DFT results

| Crystal | Case | Theory | Remark | Thermochemical threshold energy at 0 K [eV] |
|---|---|---|---|---|
| gas-phase dissociative electron attachment e⁻ + SiI(OMe)2 → Si(OMe)2 + I⁻ | - | B2GP-PLYP-D3(BJ)//ωB97X-D3(BJ) | not checked against measurements | -1.56 |
| gas-phase ion-pair formation e⁻ + GeCp2 → GeCp⁺ + Cp⁻ + e⁻ | - | PBE0-D3(BJ)//ωB97X-D3(BJ) | not checked against measurements | 6.07 |
| gas-phase ion-pair formation e⁻ + SiCl(OMe)3 → Si(OMe)3⁺ + Cl⁻ + e⁻ | - | B2GP-PLYP-D3(BJ)//ωB97X-D3(BJ) | not checked against measurements | 7.58 |
| dissociative electron attachment to gas-phase CH2ClBr yielding CH2Br⁻ + Cl | - | PBE0-D3(BJ)//ωB97X-D3(BJ) | not checked against measurements | 2.61 |
| dissociative electron attachment to gas-phase AlBrI2 yielding AlI2⁻ + Br | - | ωB97M-V//ωB97X-D3(BJ) | not checked against measurements | 1.34 |
| the gas-phase ion-pair formation e⁻ + SnH2Cl2 → SnH2Cl⁺ + Cl⁻ + e⁻ | - | B2GP-PLYP-D3(BJ)//ωB97X-D3(BJ) | not checked against measurements | 8.16 |
| gas-phase dissociative electron attachment e⁻ + AlCl3(NCMe) → AlCl3⁻ + MeCN | NCMe: acetonitrile | r2SCAN-D4//ωB97X-D3(BJ) | not checked against measurements | -0.19 |
| dissociative (e,2e) reaction of gas-phase PHBr leading to neutral PH and the Br⁺ ion | - | CCSD(T)//ωB97X-D3(BJ) | not checked against measurements | 14.31 |
| dissociative electron attachment to gas-phase AsO2H yielding As(O)H⁻ + O | - | r2SCAN-D4//ωB97X-D3(BJ) | not checked against measurements | 2.29 |
| gas-phase ion-pair formation e⁻ + Zr(OMe)3(SMe) → Zr(OMe)3⁺ + SMe⁻ + e⁻ | - | ωB97M-V//ωB97X-D3(BJ) | not checked against measurements | 7.70 |
| dissociative (e,2e) reaction of gas-phase HfO2 leading to neutral HfO and the O⁺ ion | - | CCSD(T)//ωB97X-D3(BJ) | not checked against measurements | 18.81 |
| gas-phase electron–GeH3(SH) collision process yielding the GeH2(SH)⁺ fragment ion, a neutral H atom and 2 free electrons | - | B2GP-PLYP-D3(BJ)//ωB97X-D3(BJ) | not checked against measurements | 10.67 |